Calculated properties

At the r2SCAN level, B on Si's site next to a vacancy of O in HfSiO4 [I41/amd] (charge +1) shows a Bader charge of one O atom 5.1 Å from the defect center of -1.44 e.

At the transition-state theory with Eckart tunneling on ωB97M-V//ωB97X-D3(BJ) level, the gas-phase ligand exchange YCl3 + SiH2I2 → YCl2I + SiH2ClI (remark: not checked against measurements) shows a log10 of the high-pressure-limit rate constant (cm³ molecule⁻¹ s⁻¹) at 100 °C of -17.0, a log10 of the high-pressure-limit rate constant (cm³ molecule⁻¹ s⁻¹) at 200 °C of -16.5, a log10 of the high-pressure-limit rate constant (cm³ molecule⁻¹ s⁻¹) at 300 °C of -16.3 and a log10 of the high-pressure-limit rate constant (cm³ molecule⁻¹ s⁻¹) at 400 °C of -16.0.

At the RPBE//r²SCAN+rVV10 level, the etch step (*C)3Si• + PF5(g) → (*C)3SiF + PF4(g) (the dangling bond taking F from PF5) on H-covered 4H-SiC(0001) with one adatom bound to each topmost Si (cell area 0.98 nm²) (remark: not checked against measurements; on the hexagonally stacked one of this polytype's two terraces) shows an E_ads of the reactant (negative if bound) of 0.07 eV, a ΔE (separated reactants → separated products) of -1.11 eV, an energy of the adsorbed products relative to the separated reactants of -1.06 eV and a desorption energy of the gas-phase product of -0.05 eV.

At the CCSD(T) with measured sublimation enthalpies level, the reaction MoCp2Cl2(g) + 2 Al(CH3)3(g) → Mo(s) + 2 Al(CH3)2Cl(g) + 2 CpH(g) + 1/2 CH3CCH(g) + 1/2 CH4(g) shows a ΔH_298K for the reaction of -0.66 eV.